When Ca4Bi2O [I4/mmm] is calculated with mBEEF, the volume is 27.2 Å³/atom.
We ran PET-MAD-S 1.6 (machine-learned potential) on Cd5 Pb1 S1 Se5 [R3] (using the Cd5HgSSe5 cell parameters) (remark: doubtful: a control may not isolate what it is meant to, or may not be quite as described) and found that its lowest optical phonon at the zone centre (negative if imaginary) is 22.15 cm⁻¹.
We ran PET-OMat-S (machine-learned potential) on Ti4AuCu [P4/mmm] and found that its elastic constant C44 is 82.49 GPa, its Poisson's ratio (Hill average) is 0.310, its longitudinal speed of sound in a polycrystal is 5.049 km/s, its transverse speed of sound in a polycrystal is 2.648 km/s and its elastic Debye temperature is 347.8 K.
We ran PBEsol on Ir1 Pt2 Zn1 [Cmmm] and found that its lowest optical phonon at the zone centre (negative if imaginary) is 56.17 cm⁻¹, its electron-phonon coupling constant λ is 0.351 and its electrons' mean free path at 300 K is 8.119 nm.
When Al2 N2 Ta1 Ti3 [P3m1] is calculated with PET-MAD-S 1.6 (machine-learned potential), the volume is 13.3 Å³/atom.
When Na1 Rh1 Te2 [P-3m1] is calculated with SCAN+rVV10, the volume is 24.4 Å³/atom.
We ran B1WC on Si3 Sn1 [Pmmn] (biaxial ε∥ = -1.5%, (010) plane) and found that its theoretical band gap is 0.82 eV.
We ran HSE06 on B4 Nb3 Ti1 [Cm] and found that its longitudinal speed of sound in a polycrystal is 8.995 km/s, its transverse speed of sound in a polycrystal is 5.596 km/s and its elastic Debye temperature is 824.4 K.
We ran PET-OMAD-S (machine-learned potential) on Ba2 F1 N1 [R-3m] and found that its bulk modulus is 44 GPa.
When Cd2 Hg2 S1 Se3 [P3m1] is calculated with HSE06, the theoretical band gap is 0.57 eV.
When Cd1 Mg3 S1 Se1 Te2 [Cm] is calculated with r2SCAN, the lattice constant a is 8.751 Å, the lattice constant b is 8.736 Å, the lattice constant c is 7.532 Å, the density is 3.908 g/cm³, the mean distance to the nearest neighbour is 2.585 Å and the β of the conventional cell is 125.5 °.
When Fe5 In1 [P-3m1] is calculated with LDA, the theoretical band gap is 0.00 eV.
When Ag5 Ca1 [F-43m] is calculated with PBEsol, the lowest optical phonon at the zone centre (negative if imaginary) is 45.78 cm⁻¹, the electron-phonon coupling constant λ is 0.337 and the electrons' mean free path at 300 K is 12.12 nm.
We ran HSE06 on Cd1 Pt1 Rh2 [Cmmm] (remark: without LO-TO splitting) and found that its top optical phonon is 241 cm-1.
When La1 Ni1 Pd1 Zn1 [R3m] is calculated with WC, the volume is 18.8 Å³/atom.
When Ni1 O1 Zr3 [Cmcm] (biaxial ε∥ = +0.75%, (010) plane) is calculated with PET-OMAD-S (machine-learned potential), the lowest optical phonon at the zone centre (negative if imaginary) is 102.8 cm⁻¹.
We ran GAM on AuCuAl [Ama2] and found that its energy of formation is -0.16 eV/atom.
We ran PBEsol on Al1 Li1 Y4 Zn2 [R-3m] and found that its volume is 22.6 Å³/atom.
When Au2 In1 Ni1 [I-4m2] is calculated with PBEsol, the lowest optical phonon at the zone centre (negative if imaginary) is 91.17 cm⁻¹, the resistivity from phonons at 300 K (in the basal plane) is 13.48 μΩ cm, the resistivity from phonons at 300 K (along c) is 8.218 μΩ cm, the electron-phonon coupling constant λ is 0.317 and the electrons' mean free path at 300 K is 9.378 nm.
When Ag1 Al1 Ti1 Zn1 [F-43m] is calculated with PBEsol, the volume is 15.5 Å³/atom.
We ran r2SCAN on Ba1 Hf3 S8 Sr1 [Cm] and found that its mean electronic relative permittivity is 5.602 and its long-wavelength refractive index (mean over directions) is 2.367.
We ran r2SCAN on Lu3 S1 Sb2 [P-3m1] (using the Sc3Sb2S cell parameters) and found that its resistivity from phonons at 300 K (in the basal plane) is 23.72 μΩ cm, its resistivity from phonons at 300 K (along c) is 47.43 μΩ cm, its electron-phonon coupling constant λ is 0.310 and its electrons' mean free path at 300 K is 9.302 nm.
We ran r2SCAN on As1 Ca4 P11 [P1] (biaxial ε∥ = -2%, (100) plane) and found that its lowest optical phonon at the zone centre (negative if imaginary) is 66.83 cm⁻¹, its mean electronic relative permittivity is 9.509 and its long-wavelength refractive index (mean over directions) is 3.084.
We ran LDA on Cu1 Ni1 Si2 Zr1 [I-4m2] (+1.2% strain applied along the [100] axis) and found that its theoretical band gap is 0.00 eV.